DFT results

Au4AgGa [Cmmm] by PBEsol => K0 148 GPa